At the RPBE//rev-vdW-DF2 level, CCHCH2CC adsorbed on Ru(0001) (remark: the same calculation in rev-vdW-DF2 missed its lab check) shows a formation energy relative to CH4(g) and H2(g) of 6.40 eV.
According to RPBE//rev-vdW-DF2, BH2 on F/Mo(110) at an F precoverage of 10.7 atoms/nm² (A = 1.12 nm²) (remark: the same calculation in rev-vdW-DF2 missed its lab check on clean surfaces; the layer rearranges into a higher form than its reference, and a lower one may exist; the layer has a lower arrangement that the search missed) has a formation energy relative to BH3(g) and H2(g) of -1.90 eV and a ΔE_ads relative to the clean surface (positive = weaker adsorption) of 0.16 eV.